Calculated properties

| formula | symmetry | method | remark | energy of mixing from HfSnSi2O8 and HfSnGe2O8 in the I-4m2 structure [meV/atom] |
|---|---|---|---|---|
| HfSnSiGeO8 | I-4m2 | MS2 | doubtful: it includes the strain energy of another functional's geometry | 1.629 |